| Compound | System | Functional | Remark | E_seg vs. substitutional solute in bulk Cu (E_seg < 0: segregation favored) [eV] |
|---|---|---|---|---|
| Mo at the Σ5 (210)[001] symmetric tilt grain boundary in fcc Cu | substituting on the most compressed Cu site, one solute atom per 0.86 nm² | DFT-r2SCAN | this method missed its lab check | -0.07 |